Calculated properties

With HSE06 + spin-orbit coupling, we obtain for electrons in half-Heusler MgCuSb [F-43m] a Seebeck coefficient α for a doping density of 1e+18/cm³ at 900 K of -1 uV/K, a Seebeck coefficient α for a doping density of 1e+19/cm³ at 900 K of -2 uV/K, a Seebeck coefficient α for a doping density of 1e+20/cm³ at 900 K of -5 uV/K and a Seebeck coefficient α for a doping density of 1e+21/cm³ at 900 K of -30 uV/K. Calculations on electrons in AgBiTe2 [R-3m] with r²SCAN + spin-orbit coupling (remark: The undoped crystal's own electrons and holes change the coefficient by 10 μV/K or more up to 10²⁰ per cm³ at 300 K, up to 10²⁰ at 600 K and up to 10²⁰ at 900 K, and the second set's often at heavier doping and lower temperature too. Those values, of which some even have their sign reversed, hang on the overlap, and on giving electrons and holes the same relaxation time. r2SCAN can close a real gap. HSE06 gives these bands a gap of 0.15 eV) yield a Seebeck coefficient α for a doping density of 1e+18/cm³ at 900 K of 17 uV/K, a Seebeck coefficient α for a doping density of 1e+19/cm³ at 900 K of 12 uV/K, a Seebeck coefficient α for a doping density of 1e+20/cm³ at 900 K of -29 uV/K and a Seebeck coefficient α for a doping density of 1e+21/cm³ at 900 K of -96 uV/K. Calculations on mobile holes (h⁺) in cesium sodium aluminum fluoride Cs2NaAl3F12 [R-3m] with r²SCAN + spin-orbit coupling (remark: The holes are so heavy that they may hop rather than move in bands, which the calculation assumes) yield a Seebeck coefficient α for a doping density of 1e+18/cm³ at 900 K of 916 uV/K, a Seebeck coefficient α for a doping density of 1e+19/cm³ at 900 K of 718 uV/K, a Seebeck coefficient α for a doping density of 1e+20/cm³ at 900 K of 520 uV/K and a Seebeck coefficient α for a doping density of 1e+21/cm³ at 900 K of 322 uV/K. Calculations on electrons in HgCd2Se3 [Cc] with HSE06 + spin-orbit coupling yield a Seebeck coefficient α for a doping density of 1e+18/cm³ at 900 K of -320 uV/K and a Seebeck coefficient α for a doping density of 1e+19/cm³ at 900 K of -150 uV/K.